Computed values

Q: What does r2SCAN give for LaCoSi₃ (lanthanum cobalt silicide) (I4mm, #107)?
A: The cell length a is 4.166 Å, the c lattice constant is 9.636 Å, the ρ is 5.603 g/cc, the average nearest-neighbor distance ⟨dNN⟩ is 2.438 Å and the smallest interatomic separation is 2.281 Å.

Q: What does BLYP give for substitutional rhodium on the magnesium site in akimotoite (magnesium metasilicate) (R3̄, #148) (substitution level 1/14) (remark: doubtful: it includes the strain energy of another functional's geometry)?
A: The substitution energy E_sub is 6.6 eV.

Task: estimate the r2SCAN result for a (110) slab of cesium hexafluorotitanate (Cs₂TiF₆) (Fm3̄m, #225) (t_film = 12.7 Å).
Answer: γ_surf 0.2 J m⁻²

Task: estimate the HSE06 result for Sc₂Pd₂Sn intermetallic (R3̄m, #166).
Answer: computed VBM–CBM gap 0.0 eV

Q: What does HSE06 give for LaY₃Hf₃ intermetallic (Amm2, #38)?
A: The formation energy from the elements is 0.2 eV per atom.

Q: What does PBEsol+DMFT give for a neutral nitrogen antisite on the carbon site in Cs₂LiCoC₆N₆ (Fm3̄m, #225) (32 atoms per supercell)?
A: The largest local d moment surviving at long times in the paramagnet is 0.691 Bohr magnetons and the maximum instantaneous local moment of a d shell is 1.349 Bohr magnetons.

Q: What does r2SCAN give for substitutional silver on the iridium site in TiIrAu intermetallic (C2/m, #12) (substitution level 1/12)?
A: The average DOS within approximately ±0.4 eV of the Fermi level is 0.511 states/eV per atom.

Q: What does PBEsol give for a (100) slab of RbSrSb (rubidium strontium antimonide) (P4/nmm, #129) (t_film = 14.0 Å)?
A: The γ_surf is 0.4 J m⁻².

Task: estimate the optB88-vdW result for Ag₃AuHg₂O₈ (silver gold mercury oxide) (P1̄, #2) (remark: doubtful: it includes the strain energy of another functional's geometry).
Answer: formation energy from the elements -0.4 eV per atom

Task: estimate the v2-sregTM result for Co2Sb3 (R-3c).
Answer: average DOS within approximately ±0.2 eV of the Fermi level 0.804 states/eV per atom

Q: What does HISS give for a neutral tin vacancy in BaNi₂Sn₂O₇ (barium nickel tin oxide) (I4/mmm, #139) (24 atoms per supercell) (remark: not the ground state)?
A: The net spin magnetization integrated over the cell is 4 Bohr magnetons and the largest single-site spin moment (m_max) is 1.070 Bohr magnetons.

Q: What does r2SCAN give for a (100) slab of CrSnO₄ (chromium tin oxide) (I4̄m2, #119) (t_film = 3.8 Å)?
A: The γ_surf is 0.8 J m⁻².

Task: estimate the SevenNet-0 (machine-learned potential) result for Hf₂VN₂ (hafnium vanadium nitride) (C2/m, #12).
Answer: formation energy from the elements -1.3 eV per atom

Q: What does HSE06 give for a (112̄0) slab of BaTlAs (barium thallium arsenide) (P3m1, #156) (t_film = 9.2 Å)?
A: The computed VBM–CBM gap is 1.1 eV.

Q: What does r2SCAN+D3(BJ) give for TaVCdBr₆ (tantalum vanadium cadmium bromide) (Cm, #8)?
A: The formation energy from the elements is -1.1 eV per atom.

Task: estimate the PBEsol result for neutral interstitial nitrogen in MnPt₅P (manganese platinum phosphide) (P4/mmm, #123) (supercell size: 28 atoms, reference: pure elements).
Answer: ΔEf 2.4 eV

Task: estimate the r2SCAN result for a (100) slab of ZrTiN (zirconium titanium nitride) (Pmn2₁, #31) (t_film = 7.9 Å).
Answer: electron work function 3.0 eV

Task: estimate the PET-MAD-S 1.6+D3(BJ) (machine-learned potential) result for RhSbSe₄ (C2/m, #12) (remark: without LO-TO splitting).
Answer: maximum zone-center phonon frequency (no LO-TO splitting) 241 cm^-1

Q: What does r2SCAN give for cubic antiperovskite Sr₃NBi?
A: The bulk elastic modulus is 48 GPa.

Q: What does r2SCAN+D3(BJ)-ATM give for substitutional germanium on the nitrogen site (5-fold site) in K₂BC₃N₃ (Fdd2, #43) (substitution level 1/12)?
A: The net spin magnetization integrated over the cell is 1 Bohr magnetons and the largest single-site spin moment (m_max) is 0.094 Bohr magnetons.

Q: What does r2SCAN give for Sc₂Mo₂Cr₇Co intermetallic (Cmm2, #35) (dopants close together)?
A: The closest separation of the Co atom pair is 2.516 Å.

Q: What does r2SCAN+SOC give for substitutional oxygen on the fluorine site in a sheet of titanium monofluoride (TiF) (substitution level 1/18)?
A: The average DOS within approximately ±0.4 eV of the Fermi level is 0.191 states/eV per atom.

Task: estimate the HSE06 result for a (100) slab of KGeNO (Pca2₁, #29) (t_film = 11.5 Å).
Answer: CBM depth below vacuum 1.8 eV

Q: What does PBEsol+D3 give for a sheet of CdClI (P21/m) (3 layers)?
A: The valence band maximum below the vacuum level is 6.4 eV.

Q: What does WC give for ScRhCoSi₂ (scandium rhodium cobalt silicide) (I4̄m2, #119)?
A: The average DOS within approximately ±0.4 eV of the Fermi level is 0.512 states/eV per atom.

Q: What does PBEsol give for substitutional palladium on the nickel site (5-fold site) in TiNi₂Si₃ (titanium nickel silicide) (I4/mmm, #139) (substitution level 1/16) (remark: doubtful: it relaxed to a cell whose proportions differ from the given one's by over 8%)?
A: The average DOS within approximately ±0.4 eV of the Fermi level is 0.453 states/eV per atom.

Task: estimate the r2SCAN result for V₅Mo₄ intermetallic (I4/mmm, #139).
Answer: cell length a 9.154 Å and c lattice constant 3.053 Å

Task: estimate the PBEsol+DMFT result for Mn3FeB2C2 (Pm).
Answer: largest local d moment surviving at long times in the paramagnet 1.972 Bohr magnetons and maximum instantaneous local moment of a d shell 2.689 Bohr magnetons

Task: estimate the LDA result for substitutional indium on the zinc site in ZnAl₃ intermetallic (C2/m, #12) (substitution level 1/9).
Answer: average DOS within approximately ±0.4 eV of the Fermi level 0.371 states/eV per atom

Q: What does r2SCAN+rVV10 give for MgSc2Pd3 (P4/mmm)?
A: The average DOS within approximately ±0.4 eV of the Fermi level is 0.524 states/eV per atom.

Task: estimate the DD-r2SCANH result for substitutional gold on the copper site in Rb₂NaCuF₆ (rubidium sodium copper fluoride) (Fm3̄m, #225) (substitution level 1/4).
Answer: computed occupied-unoccupied gap 5.079 eV, net spin magnetization integrated over the cell 4 Bohr magnetons and largest single-site spin moment (m_max) 1.347 Bohr magnetons

Q: What does PBEsol give for Ti₄Fe₄CoIr₃In₄ (P4̄3m, #215)?
A: The formation energy from the elements is -0.3 eV per atom.